Relaxed structures from a DFT study of the aqueous cleavage of the Ge-Ge bond of GeH2(GeH3)-GeH3 (a cluster model of germanium) by HF2⁻; 2 further explicit waters

They can include metastable forms and fragments. Learned potentials proposed many of the starting structures.

The reactants' complex (2 F, 3 Ge, 13 H and 2 O atoms, charge -1, singlet), relaxed in B3LYP-D4 in a continuum of water:
20
pbc="F F F"
Ge 2.107 -1.574 -0.007
Ge 1.47 0.674 -0.693
Ge -0.021 0.618 -2.618
F -1.476 2.079 2.414
F -2.464 1.425 0.458
O -0.408 -0.437 2.852
O -1.781 -1.153 0.48
H 2.8 -1.573 1.372
H 3.086 -2.181 -1.035
H 0.874 -2.498 0.073
H 2.745 1.467 -1.066
H 0.796 1.419 0.477
H -0.644 2.003 -2.892
H 0.757 0.185 -3.879
H -1.167 -0.391 -2.398
H -1.964 1.779 1.451
H -0.705 0.496 2.812
H -0.818 -0.826 2.05
H -1.133 -1.303 -0.226
H -2.055 -0.209 0.375

The products' complex (2 F, 3 Ge, 13 H and 2 O atoms, charge -1, singlet), relaxed in B3LYP-D4 in a continuum of water:
20
pbc="F F F"
Ge 0.382 0.708 -2.024
Ge 0.949 -1.353 -0.865
Ge -1.049 0.695 2.224
F 2.51 -0.544 0.081
F -0.603 -2.25 -1.803
O -2.95 -1.494 -0.842
O 2.599 1.789 1.331
H -1.116 1.026 -1.853
H 0.654 0.539 -3.536
H 1.2 1.915 -1.522
H 0.315 -1.715 0.486
H 1.893 -2.381 -1.509
H -1.604 1.744 3.206
H 0.087 -0.09 2.9
H -0.518 1.401 0.968
H -2.072 -1.775 -1.201
H -2.18 -0.275 1.836
H -2.733 -0.995 -0.04
H 1.694 2.133 1.304
H 2.542 0.922 0.858
